[a learned potential (on structures that it relaxed and DFT didn't)] CaO2 (C2/c), ion: H, by: interstitial, directions: 3: MLFF-predicted migration energy Em for 3D diffusion of H_i = 0.40 eV
[a learned potential (on structures that it relaxed and DFT didn't)] CaMnO4 (I4_1/amd), ion: H, by: interstitial, directions: 3: MLFF-predicted migration energy Em for 3D diffusion of H_i = 0.49 eV
[a learned potential (on structures that it relaxed and DFT didn't)] CaFeO3 (Pnma), ion: H, by: interstitial, directions: 3: MLFF-predicted migration energy Em for 3D diffusion of H_i = 0.52 eV
[a learned potential (on structures that it relaxed and DFT didn't)] SrMnO3 (Pm-3m), ion: H, by: interstitial, directions: 3: MLFF-predicted migration energy Em for 3D diffusion of H_i = 0.39 eV
[a learned potential (on structures that it relaxed and DFT didn't)] Na2O2 (Cmce), ion: H, by: interstitial, directions: 3: MLFF-predicted migration energy Em for 3D diffusion of H_i = 0.63 eV
[a learned potential (on structures that it relaxed and DFT didn't)] Mg3FeO4 (Pm-3m), ion: H, by: interstitial, directions: 3: MLFF-predicted migration energy Em for 3D diffusion of H_i = 0.39 eV